Calculated properties

Within PBE0-D3(BJ)/SMD//B3LYP-D4 with no outer waters, the reaction of [Sb(OH)6]⁻ with C3H4O4 in water to give [Sb(C3H2O4)(OH)4]⁻ and 2 H2O (ligand, in any protonation state: malonate) (remark: not checked against measurements, and ωB97M-V/SMD's mean absolute error on binding constants is 9.3 log units) is found to have a base-10 logarithm of the equilibrium constant at 25 °C of 6.7.
the reaction of [TaO(OH)4(H2O)]⁻ with C2H6O2 in water to give [Ta(C2H4O2)(OH)4]⁻ and 2 H2O (ligand, in any protonation state: ethylene glycol) was studied in r2SCAN-D4/SMD//B3LYP-D4 with no outer waters (remark: not checked against measurements, and ωB97M-V/SMD's mean absolute error on binding constants is 9.3 log units), where its base-10 logarithm of the equilibrium constant at 25 °C equals 5.2.
the aqueous equilibrium [ReO3(OH)(H2O)] + C6H6O2 ⇌ [ReO3(C6H5O2)(H2O)] + H2O (ligand, in any protonation state: catecholate) was studied in ωB97M-V/C-PCM//B3LYP-D4 with no outer waters (remark: not checked against measurements, and ωB97M-V/SMD's mean absolute error on binding constants is 9.3 log units), where its base-10 logarithm of the equilibrium constant at 25 °C equals -1.7.
the aqueous-phase ligand substitution step [Ge(OH)6]²⁻ + C6H5NO2 ⇄ [Ge(C6H4NO2)(OH)5]²⁻ + H2O (ligand, in any protonation state: picolinate) was studied in DLPNO-CCSD(T)/CBS//B3LYP-D4 plus ωB97M-V/SMD solvation with no outer waters (remark: not checked against measurements, and ωB97M-V/SMD's mean absolute error on binding constants is 9.3 log units), where its base-10 logarithm of the equilibrium constant at 25 °C equals 8.0.
the aqueous equilibrium [Sb(H2PO4)(OH)2(H2O)2] + H3PO4 ⇌ [Sb(H2PO4)2(OH)(H2O)] + 2 H2O (ligand, in any protonation state: phosphate) was studied in DLPNO-CCSD(T)/CBS//B3LYP-D4 plus ωB97M-V/SMD solvation with no outer waters (remark: not checked against measurements, and ωB97M-V/SMD's mean absolute error on binding constants is 9.3 log units), where its base-10 logarithm of the equilibrium constant at 25 °C equals 5.1.
Within DLPNO-CCSD(T)/CBS//B3LYP-D4 plus ωB97M-V/SMD solvation with no outer waters, the reaction [TeO(OH)2(H2O)] + C2H2O4 ⇌ [Te(C2HO4)(OH)3] + H2O in aqueous solution (ligand, in any protonation state: oxalate) (remark: not checked against measurements, and ωB97M-V/SMD's mean absolute error on binding constants is 9.3 log units) is found to have a base-10 logarithm of the equilibrium constant at 25 °C of 3.9.
Within ωB97M-V/SMD//B3LYP-D4 with 12 explicit outer waters plus a DLPNO-CCSD(T) correction found without them, the ligand exchange [TaO(OH)3(H2O)2] + C6H15NO3 → [Ta(C6H12NO3)(OH)2] + 4 H2O in water (ligand, in any protonation state: triethanolamine) (remark: not checked against measurements, and ωB97M-V/SMD's mean absolute error on binding constants is 2.5 log units) is found to have a base-10 logarithm of the equilibrium constant at 25 °C of 7.7.
the ligand exchange [Zr(OH)4(H2O)2] + C6H13NO4 → [Zr(C6H10NO4)(OH)(H2O)2] + 3 H2O in water (ligand, in any protonation state: bicinate) was studied in ωB97M-V/SMD//B3LYP-D4 with 12 explicit outer waters (remark: not checked against measurements, and ωB97M-V/SMD's mean absolute error on binding constants is 2.5 log units), where its base-10 logarithm of the equilibrium constant at 25 °C equals 9.2 and its standard reaction free energy ΔG° at 25 °C equals -52.6 kJ mol⁻¹.
Within PBE0-D3(BJ)/SMD//B3LYP-D4 with no outer waters, the reaction [Hf(C6H4O2)(OH)2(H2O)2] + C6H6O2 ⇌ [Hf(C6H4O2)2(H2O)3] + H2O in aqueous solution (ligand, in any protonation state: catecholate) (remark: not checked against measurements, and ωB97M-V/SMD's mean absolute error on binding constants is 9.3 log units) is found to have a base-10 logarithm of the equilibrium constant at 25 °C of 2.0.
the aqueous complexation reaction [Hf(C6H4O2)(OH)4]²⁻ + C6H6O2 = [Hf(C6H4O2)2(OH)2]²⁻ + 2 H2O (ligand, in any protonation state: catecholate) was studied in LC-ωPBE-D3(BJ)/SMD//B3LYP-D4 with no outer waters (remark: not checked against measurements, and ωB97M-V/SMD's mean absolute error on binding constants is 9.3 log units), where its base-10 logarithm of the equilibrium constant at 25 °C equals 9.8.
Within r2SCAN-D4/SMD//B3LYP-D4 with no outer waters, the ligand exchange [Sn(OH)4(H2O)2] + C10H16N2O8 → [Sn(C10H12N2O8)(H2O)2] + 4 H2O in water (ligand, in any protonation state: ethylenediaminetetraacetate) (remark: not checked against measurements, and ωB97M-V/SMD's mean absolute error on binding constants is 9.3 log units) is found to have a base-10 logarithm of the equilibrium constant at 25 °C of 22.7.
the aqueous equilibrium [Mo(OH)4(H2O)2] + C2H5NO2 ⇌ [Mo(C2H4NO2)(OH)3(H2O)] + 2 H2O (ligand, in any protonation state: glycinate) was studied in ωB97M-V/C-PCM//B3LYP-D4 with no outer waters (remark: not checked against measurements, and ωB97M-V/SMD's mean absolute error on binding constants is 9.3 log units), where its base-10 logarithm of the equilibrium constant at 25 °C equals 11.6.
Within ωB97M-V/C-PCM//B3LYP-D4 with no outer waters, the ligand exchange [TeO(OH)2(H2O)] + C4H6O6 → [Te(C4H4O6)(OH)2] + 2 H2O in water (ligand, in any protonation state: L-tartrate) (remark: not checked against measurements, and ωB97M-V/SMD's mean absolute error on binding constants is 9.3 log units) is found to have a base-10 logarithm of the equilibrium constant at 25 °C of 4.9.
the aqueous equilibrium [MoO(OH)3(H2O)] + HSO4⁻ + H⁺ ⇌ [MoO(SO4)(OH)(H2O)3] (ligand, in any protonation state: sulfate) was studied in PBE0-D3(BJ)/SMD//B3LYP-D4 with 12 explicit outer waters (remark: not checked against measurements, and ωB97M-V/SMD's mean absolute error on binding constants is 2.5 log units), where its base-10 logarithm of the equilibrium constant at 25 °C equals 3.8.
[As(C2H3O2)(OH)2](aq) + C2H4O2 ⇌ [As(C2H3O2)2(OH)(H2O)](aq) (ligand, in any protonation state: acetate) was studied in ωB97M-V/SMD//B3LYP-D4 with 12 explicit outer waters (remark: not checked against measurements, and ωB97M-V/SMD's mean absolute error on binding constants is 2.5 log units), where its base-10 logarithm of the equilibrium constant at 25 °C equals -4.3 and its standard reaction free energy ΔG° at 25 °C equals 24.5 kJ mol⁻¹.
[ReO3(OH)(H2O)](aq) + H3PO4 ⇌ [ReO3(H2PO4)(H2O)2](aq) (ligand, in any protonation state: phosphate) was studied in r2SCAN-D4/SMD//B3LYP-D4 with 12 explicit outer waters (remark: not checked against measurements, and ωB97M-V/SMD's mean absolute error on binding constants is 2.5 log units; a species may have a lower form), where its base-10 logarithm of the equilibrium constant at 25 °C equals -1.0.